According to r2SCAN+rVV10, LaCa₂SrSe₄ [P2/m] has a computed band gap Eg of 0.00 eV.

At the HSE06 level, OsYbSi [P4/nmm] shows a computed band gap Eg of 0.00 eV.

At the r²SCAN level, Ni₈FeSi₂ [Immm] shows a computed band gap Eg of 0.00 eV.

According to HSE06, Pb₂Sr₂Li [C2/m] has a computed band gap Eg of 0.00 eV.